DFT results

Compound & Symmetry & System & Functional & Remark & Result \\
\hline
α-cristobalite SiO2(101) with 4.9 single silanols per nm² & - & C atom (in a molecule with no bond to the surface; bonded to 3 H and C; one of 4 alike) of intact adsorbed Pd(acac)2, coverage 0.61 per nm² & r2SCAN+rVV10 & - & bond length C-H 1.09 Å; bond length C-C 1.50 Å; height above the adsorbate-free surface's top heavy atom 1.9 Å \\
reaction Hf(N(CH3)2)3(NH2)* → Hf(HN(CH3)2)(N(CH3)2)2(NH)* on Hf/N-terminated HfN(100) & - & - & RPBE//rev-vdW-DF2 & this method puts whole depositions too far uphill & reaction energy (each species adsorbed separately) 0.35 eV \\
β-Si3N4(0001) with 6.0 NH2 and 6.0 NH per nm² & - & band of the antisymmetric N-H stretch of weakly hydrogen-bonded NH2 bonded to Si (one mode per cell) at the reacting site after the step N-H* + N-HfCl3* → (N)2HfCl2* + HCl (earlier: HfCl4 binds at N-H and loses Cl as HCl), 1.5 nm² cell & rev-vdW-DF2 & such values missed their lab check in r2SCAN+rVV10; the product may have lower forms & harmonic wavenumber 3532 cm-1 \\
RuO$_{2}$ & P4$_{2}$/mnm, No. 136 & fluorine at an interstitial site, under 1 bar of F2, if no compound forms & PBEsol on rescaled r2SCAN geometries & not checked against measurements; run without spin, though r2SCAN would give the crystal moments & log10 of the solubility in F atoms per host atom (100 °C) -27.7; log10 of the solubility in F atoms per host atom (400 °C) -17.1; log10 of the solubility in F atoms per host atom (800 °C) -12.0 \\
reaction Ru(EtCp)2* + H* → Ru(EtCp)* + EtCpH* on Ru(10-15) precovered with 11.8 H per nm² & - & 1.69 nm² cell, EtCpH: 1-ethylcyclopentadiene & harmonic transition-state theory on r2SCAN+rVV10//rev-vdW-DF2 & the same calculation in rev-vdW-DF2 missed its lab check on clean surfaces' barriers; an adsorbate's ring lies on the surface, and has nearly left its metal; an adsorbed state may be short-lived; the barrier may be too low, as DFT didn't follow the whole path; DFT didn't follow the whole path; may be too fast, as any rise to the separated fragments isn't counted & log10 of the forward rate constant in s⁻¹ (200 °C, per site at unit coverages) 1.2; log10 of the forward rate constant in s⁻¹ (300 °C, per site at unit coverages) 3.4; log10 of the forward rate constant in s⁻¹ (400 °C, per site at unit coverages) 4.9 \\
bare Ir(111) & - & Cl atom (bonded to W, and to Ir of the surface; Cl-W 2.40 Å, Cl-surface Ir 2.40 Å; one of 2 alike) of intact adsorbed WCl5, coverage 0.98 per nm² & PBEsol ΔSCF on r2SCAN+rVV10 geometries & its lab check passed, but had no case like this & core-level Cl 2p3/2 binding energy (from the Fermi level, calibrated to one measured line) 198.65 eV \\
CH$_{3}$CCHNCH$_{3}$* → CH$_{3}$NCHCCH$_{2}$* + H*, Al/Cu-terminated θ-CuAl$_{2}$(101) & - & - & harmonic transition-state theory on rev-vdW-DF2 & this method missed its lab check on barriers; the surface itself rearranges & log10 of the forward rate constant in s⁻¹ (200 °C) 0.6; log10 of the forward rate constant in s⁻¹ (300 °C) 2.8; log10 of the forward rate constant in s⁻¹ (400 °C) 4.4 \\
a-In-Ga-O (cation ratio In:Ga = 2:1) & - & In atom (with a share of the trapped electrons; neighbours O at 2.10, 2.13, 2.17 and 2.24 Å; nearest metal In at 2.99 Å; 2.02 Å from the defect) at an O vacancy (charge 0; the missing O was bonded to 3 In; nearest metals In at 1.7 Å, In at 2.0 Å, In at 2.2 Å, In at 3.2 Å and In at 3.3 Å) & DFT-r2SCAN & not checked against measurements; a learned potential made the glass; with the core hole its sign may differ & initial-state In 1s binding-energy shift (relative to its element's mean in the defect-free film) 0.60 eV; initial-state In 1s binding-energy shift (relative to the same atom without the defect) 0.45 eV \\
clean GaAs(110) & - & F atom (bonded to 2 Ga of the surface) of reacted ClF3 (split into Cl (on As), F (on As) and 2 × F (on Ga)), coverage 0.74 per nm² & HSE06 ΔSCF on r2SCAN+rVV10 geometries & its lab check passed, but had no case like this; other products may be lower & core-level F 1s binding energy (from the vacuum level of the adsorbate-free surface, calibrated to one measured line) 689.67 eV \\
bare tetragonal SrTiO3(001), SrO-ended & - & recoil ejection of O from the surface, kick along the outward normal to the O atom, which has 1 O-Ti and 4 O-Sr bonds to the surface and is outermost, 1.21 nm² cell at 0 K & DFT-r2SCAN & - & length of its O-Ti bond to the surface (before the kick) 1.93 Å; mean length of its O-Sr bonds to the surface (before the kick) 2.75 Å; Bader charge of the kicked O (before the kick) -1.38 e; mean Bader charge of the Sr bonded to it (before the kick) 1.62 e; mean Bader charge of the Ti bonded to it (before the kick) 2.23 e \\
reaction Si3H8* → SiH3SiH2* + SiH3* on Si-terminated PtSi(011) (axes b < a < c) precovered with 5.1 F per nm² & - & 1.58 nm² cell & harmonic transition-state theory on r2SCAN+rVV10//rev-vdW-DF2 & the same calculation in rev-vdW-DF2 missed its lab check on clean surfaces' barriers; the barrier may be too high, as the path starts above the reactants' lowest state; the surface itself rearranges; the layer rearranges into a higher form than its reference, and a lower one may exist & log10 of the backward rate constant in s⁻¹ (300 °C, per site at unit coverages) -22.1; log10 of the reaction probability per collision from the gas (300 °C, if the layer doesn't block it) -32.2 \\
m-HfO$_{2}$ & - & complex of substitutional aluminum on the hafnium site and substitutional indium on the hafnium site, charge -1, spin 1/2, about C1 symmetry, nucleus: Hf with 7 O at 2.03 to 2.29 Å, 2.13 Å from the atom with the most spin & PBEsol on HSE06 geometries & this charge is never the stable one; the isotropic part lacks core polarization & isotropic ¹⁷⁷Hf hyperfine coupling a -17.9 MHz; axial ¹⁷⁷Hf hyperfine coupling b (A∥ = a + 2b) 0.76 MHz \\
AlN(10-10), with one NH2 on each top Al and one H on each top N & - & band of the wag of NH2 bonded to Al (one mode per cell) at the reacting site after the step N-H* + Hf(NMe2)4 → N-Hf(NMe2)3* + HNMe2, 0.9 nm² cell & DFT-PBEsol & not checked against measurements; the product may have lower forms; less sure, as it couples to atoms that were held & infrared intensity (per cell, field normal to the surface) 2.3 km/mol \\
the aqueous conversion of [Bi(C2H3N3)2(H2O)6]³⁺ (square antiprismatic, singlet, ligand bound by 2 ring N, protonated at ring N ×2) to [Bi(C2H3N3)2(H2O)7]³⁺ (capped square antiprismatic, singlet, ligand bound by 2 ring N, protonated at ring N ×2) & - & balanced by liquid water; ligand, in any protonation state: 1,2,4-triazole & PBE0-D3(BJ)/SMD//B3LYP-D4 with no outer waters & not checked against measurements & standard Gibbs energy change at 25 °C 11.5 kJ/mol \\
GaInZnO$_{4}$ & R3m, No. 160 & substitutional cerium on the indium site, ordered model, charge +1, no free-carrier scattering, 1e20 defects/cm³ & PBEsol (partly with r2SCAN force constants) + T-matrix and Boltzmann transport & the same calculation in r2SCAN missed its lab check on dopants that give free carriers; the defect's scattering is probably a little low; the real, disordered material conducts heat much less well & mean phonon-defect scattering rate from the force-constant change alone (0.5 THz) 0.011 ns⁻¹; mean phonon-defect scattering rate from the force-constant change alone (1 THz) 0.16 ns⁻¹; mean phonon-defect scattering rate from the force-constant change alone (1.5 THz) 0.84 ns⁻¹; mean phonon-defect scattering rate from the force-constant change alone (2 THz) 2.4 ns⁻¹; mean phonon-defect scattering rate from the force-constant change alone (3 THz) 20 ns⁻¹; mean phonon-defect scattering rate from the force-constant change alone (4 THz) 40 ns⁻¹ \\
Mo$_{2}$C & Pbcn, No. 60 & sulfur at an interstitial site, S takes a site of C and pushes that atom out, under 1 bar of S2, if no compound forms & DFT-r2SCAN & not checked against measurements; the lowest interstitial has a host atom off its site, which may take a high barrier to reach; in the undisturbed crystal it would dissolve less, bind to vacancies more strongly and perhaps move faster & log10 of the solubility in S atoms per host atom (100 °C) -37.6; log10 of the solubility in S atoms per host atom (400 °C) -23.1; log10 of the solubility in S atoms per host atom (800 °C) -16.3 \\
rutile-phase TiO$_{2}$(110), clean & - & band of the Mo-O stretch of O bonded to Mo and Ti (mixed with the symmetric Mo-O stretch of O bonded to Mo and two Ti; one mode per cell) at the reacting site after the step MoO2Cl2 → MoO2Cl* + Cl*, 1.1 nm² cell & DFT-PBEsol & not checked against measurements; the product may have lower forms & infrared intensity (per cell, field normal to the surface) 56 km/mol \\
amorphous Ga-Zn oxide (Ga:Zn = 1:2) & - & O atom (neighbours Zn at 1.84 Å (which has 3 O), Zn at 1.98 Å (4 O), Zn at 2.00 Å (4 O), Zn at 2.02 Å (4 O); 3.3 Å from the defect) at an O vacancy (charge +2; the missing O was bonded to 4 Zn; nearest metals Zn at 2.4 Å, Zn at 2.5 Å, Zn at 2.7 Å, Zn at 2.8 Å and Zn at 3.2 Å) & r2SCAN ΔSCF & not checked against measurements; a learned potential made the glass; without the cell's charged background, about 0.2 eV higher per unit of positive charge & core-level O 1s binding-energy shift (relative to its element's mean in the defect-free film) 0.48 eV \\
a-In-Zn-O (cation ratio In:Zn = 1:5) & - & Zn atom (with a share of the trapped electrons; neighbours O at 1.87 and 2.00 Å; nearest metal Zn at 2.35 Å; 1.99 Å from the defect) at an O vacancy holding one H (charge -1; as H on metal; the missing O was bonded to 1 In and 3 Zn; nearest metals Zn at 1.9 Å, Zn at 2.0 Å, Zn at 2.1 Å, In at 2.6 Å and Zn at 3.1 Å) & LAK ΔSCF on r2SCAN geometries & not checked against measurements; a learned potential made the glass; metals trap two of the electrons, and in HSE06 such forms are almost never as stable as charge +1; without the cell's charged background, about 0.2 eV higher per unit of positive charge & core-level Zn 2p binding-energy shift (relative to its element's mean in the defect-free film) 0.49 eV \\
extra O atom at an interstitial site near the amorphous HfO$_{2}$/amorphous In$_{2}$O$_{3}$ interface & - & 1.0 Å into the amorphous In2O3 from interface 1, bonded to 1 Hf + 2 In at charge +2, bonded to 2 Hf + 2 In at charge -2 & DFT-r2SCAN & one site in one model; the defect moves or rebonds away from this site; not converged with the cell's size; the same calculation in HSE06 missed its lab check & effective correlation energy U (charge +1) -0.68 eV \\
Si(110) surface capped with one H per outermost atom and then modified by adding HF at an areal density of 2.4 nm⁻² & - & recoil ejection of H from the surface, kick along the outward normal to the H atom, which has 1 H-Si bond to the surface and lies 0.70 Å below the highest atom, 1.25 nm² cell at 0 K & RPBE on r2SCAN geometries & the same calculation in r2SCAN missed its lab check on differences between elements' cohesive energies & frozen-atom removal energy (to take neutral H far away with every atom frozen) 3.50 eV \\
NiSi2 & Fm-3m & Si migration by the vacancy mechanism, self-diffusion, rich limits set by the pure elements or spontaneous vacancies, ignoring other compounds & RPBE on r2SCAN geometries & the same calculation in r2SCAN missed its lab check; an upper bound; diffusion in real samples may be far faster & activation energy of diffusion with equilibrium vacancies (Ni-rich) 1.32 eV; activation energy of diffusion with equilibrium vacancies (Si-rich) 1.79 eV \\
a-Ga-Zn-O (cation ratio Ga:Zn = 5:1) & - & O atom (bonded to 2 Ga and 1 Zn; 2.91 Å from the defect) at an O vacancy (charge +2; the missing O was bonded to 2 Ga and 1 Zn; nearest metals Zn at 2.2 Å, Ga at 2.4 Å, Ga at 2.9 Å, Zn at 3.3 Å and Ga at 3.3 Å) & DFT-r2SCAN & not checked against measurements; a learned potential made the glass; includes a lasting rearrangement of the glass; without the cell's charged background, about 0.2 eV higher per unit of positive charge; with the core hole its sign may differ & initial-state O 1s binding-energy shift (relative to its element's mean in the defect-free film) -0.30 eV; initial-state O 1s binding-energy shift (relative to the same atom without the defect) 0.24 eV \\
cubic SrTiO$_{3}$ (Pm-3m) doped with Sb on 6.25% of the Ti sites (1.0×10²¹ cm⁻³) & - & periodic array of neutral dopants, at the undoped r2SCAN lattice, no spin-orbit coupling & TASK on r2SCAN geometries & the same calculation in HSE06 missed its lab check; forms that distort the whole host were lower & calculated change in the band gap (undoped host with as many electrons in jellium) 0.101 eV; optical effective mass (undoped host with as many electrons in jellium) 0.763 m_e; unscreened plasma energy (undoped host with as many electrons in jellium) 1.38 eV \\
SiH$_{3}$N(CH$_{3}$)$_{2}$* → N(CH$_{3}$)$_{2}$* + SiH$_{3}$* step on a mixed Co/Si-terminated CoSi(100) slab carrying 1.3 co-adsorbed iPr-amd per nm² & - & 1.56 nm² cell, iPr-amd: N,N'-diisopropylacetamidinate & rev-vdW-DF2 & this method missed its lab check on clean surfaces' barriers; the program warned about an electronic state; only an estimate, as no saddle converged & energy of the transition state relative to the gas-phase reactant -0.08 eV \\
fluorinated wurtzite ZnO(10-10), with 11.9 F per nm² & - & surface Zn atom (bonded to F and 2 O, and to Cl of the adsorbate; 1.0 Å below the adsorbate-free surface's top heavy atom) beside reacted SiCl4 (split into Cl3Si (on O) and Cl (on Zn)), coverage 0.75 per nm² & r2SCAN+rVV10 & the surface is metastable, as it has a lower form; other products may be lower & bond length Zn-F 1.97 Å; shortest bond length Zn-O 2.07 Å; longest bond length Zn-O 2.10 Å; bond length Zn-Cl (to the adsorbate) 2.30 Å \\
a-In–Ga–Zn–O with cation ratio In:Ga:Zn = 1:4:1 & - & O atom (bonded to 1 In, 1 Ga and 1 Zn; 3.33 Å from the defect) at an O vacancy holding one H (charge +1; as H on metal; the missing O was bonded to 1 In and 2 Ga; nearest metals Ga at 2.1 Å, In at 2.5 Å, Ga at 2.6 Å, Ga at 3.2 Å and Ga at 3.4 Å) & DFT-r2SCAN & not checked against measurements; a learned potential made the glass; without the cell's charged background, about 0.2 eV higher per unit of positive charge; with the core hole its sign may differ & initial-state O 1s binding-energy shift (relative to its element's mean in the defect-free film) -0.36 eV; initial-state O 1s binding-energy shift (relative to the same atom without the defect) 0.07 eV \\
the reaction Mo(CH2CHCH2)Cp(CO)2(g) + 7 H2(g) → Mo(s) + CH2CCH2(g) + 2 CO(g) + 5 CH4(g) & - & - & RPBE//rev-vdW-DF2 & this method missed its lab check, putting depositions too far uphill & electronic reaction energy -3.44 eV; reaction free energy with each gas at 1 bar (200 °C) -3.31 eV; reaction free energy with each gas at 1 bar (300 °C) -3.46 eV; reaction free energy with each gas at 1 bar (400 °C) -3.58 eV \\
decomposition of surface-bound CH$_{3}$CHCH$_{2}$ to surface-bound CH$_{2}$CHCH$_{2}$ and H on Si-terminated IrSi(011) (b < a < c) bearing an Si precoverage of 15.3 per nm² & - & 1.57 nm² cell & harmonic transition-state theory on rev-vdW-DF2 & this method missed its lab check on clean surfaces' barriers; the surface itself rearranges; the barrier may be too high, as the path starts above the reactants' lowest state; the layer is metastable & log10 of the forward rate constant in s⁻¹ (200 °C) -2.3; log10 of the forward rate constant in s⁻¹ (300 °C) 0.4; log10 of the forward rate constant in s⁻¹ (400 °C) 2.4 \\
Al$_{3}$Ni$_{5}$ & Cmmm, No. 65 & nickel atoms randomly occupying aluminum lattice sites, 6.2 per 100 lattice sites, or 17% of the Al sites, begun with parallel moments, atoms at rest, averaged over directions, two spin channels in parallel & LDA + Kubo-Greenwood on PBEsol geometries & spin mixing could raise it & residual resistivity 68.0 μΩ cm; residual resistivity per defect concentration 11 μΩ cm per % of sites \\
planar-constrained hexagonal h-GaN with 8.33% of the cations replaced by Li and 8.33% by Ta & - & stress-free, one quasi-random Ga40Li4Ta4N48 cell & HSE06 on r2SCAN+rVV10 geometries & not checked against measurements & highest filled level relative to the wurtzite phase's (aligned at the anions) 0.32 eV; lowest empty level relative to the wurtzite phase's (aligned at the anions) 0.46 eV \\
cristobalite-like GeSe$_{2}$ & I$\bar{4}$2d, No. 122 & substitutional vanadium on the germanium site, in the growth that favours it most, with chemical potentials relative to the elements of -2.57 eV for V and -0.89 eV for Ge & r2SCAN+rVV10 with HSE06 band edges & a lower state may be missing; the defect may not keep this charge in a larger cell; an unsure finite-size correction; not checked against measurements & formation energy with Fermi level at valence band top (charge -4) 9.47 eV \\